{"compound": "PtSnSe", "space_group": "No. 29", "system": "As on the Se site (AsSe), defect formation energy minimized over growth conditions", "method": "r2SCAN with HSE06 band edges", "E_form at the VBM (q = 0) [eV]": 0.90, "E_form at the VBM (q = -1) [eV]": 0.91}
{"compound": "Al2AsP", "space_group": "No. 115", "system": "As vacancy (VAs)", "method": "r2SCAN with HSE06 band edges", "remark": "further charges may be stable", "free-to-bound emission linewidth at 300 K (hole capture in charge state 0) [eV]": 0.41}
{"compound": "Nb3Se5Cl7(100) surface", "space_group": "No. 11", "system": "2 Cl termination above Se, Nb and Se2Cl", "method": "r2SCAN+rVV10", "scalar surface stress ½ Tr f (positive if tensile) [N/m]": 0.2}
{"compound": "La2C2Cl(100) surface", "space_group": "No. 15", "system": "a half layer of Cl termination above La", "method": "r²SCAN", "surface formation energy [J m⁻²]": 0.51}